DFT results

Crystal  Space group  Theory  Result
LiV(HPO4)2  P21212, #18  r2SCAN+U  magnetic moment at the V site 1.56 μB
K3La3ZrS8 (potassium lanthanum zirconium sulfide)  R-3m, #166  r2SCAN+rVV10  Vzz at the K nucleus -1.54 ×10²¹ V/m²; EFG asymmetry parameter η at the K site 0.19; K quadrupolar coupling magnitude 2.25 MHz; frequency of the uppermost K NQR line 1.13 MHz; Vzz at the La nucleus 8.65 ×10²¹ V/m²; EFG asymmetry parameter η at the La site 0.20
La2Pt4ZnSi3 (lanthanum platinum zinc silicide)  P-4m2, #115  r2SCAN  calculated energy band gap 0.00 eV
Sr6Ca2MnFe7O24  Cmm2, #35  r2SCAN+U  saturation magnetic polarisation Js 0.80 T; degree of spin polarisation at the Fermi energy 78 %
MnFeSi (manganese iron silicide)  P3m1, #156  r2SCAN  reflectance at 450 nm 52 %; reflectance at 550 nm 53 %; reflectance at 633 nm 50 %; reflectance at 650 nm 50 %
Y4SiAs2Se  I-4m2, #119  r2SCAN  density of states at the Fermi energy 0.12 per eV per atom
KNb3O8 (potassium niobium oxide)  Cmcm, #63  r2SCAN  modulus of rigidity (G) 25.7 GPa; modulus of elasticity 68.4 GPa; ν 0.33; ρ 4.08 g/cm^3; bulk modulus (K) 60.6 GPa; universal elastic anisotropy index 3.4
Ag-Zn-Ga compound Ag6ZnGa  P-1, #2  r2SCAN  width of the hyperbolic frequency range 0.00 eV; ⟨ε2^inter⟩ (800–2500 nm) 40
Co-Ni-Rh compound Co2Ni6Rh  C2/m, #12  r2SCAN  bare plasma frequency ωpl 5.58 eV; rms electron group velocity at EF 3.70 ×10⁵ m/s; ρ·λ 8.12 ×10⁻¹⁶ Ω m²; lowest free-carrier plasma energy 5.38 eV; highest plasma frequency ωp in any direction 5.86 eV; product of resistivity and electron mean free path along the most favourable axis 7.58 ×10⁻¹⁶ Ω m²
CuZnPdO4  Imma  r2SCAN+U  Curie–Weiss θ 4.6 K
Sc-Ag-Al compound Sc4AgAl3  P4/mmm, #123  r2SCAN  maximum ρλ over the transport axes 29.5 ×10⁻¹⁶ Ω m²
Ca2Si9B36C  Cm, #8  r2SCAN  mean atomic volume 10.1 Å^3/atom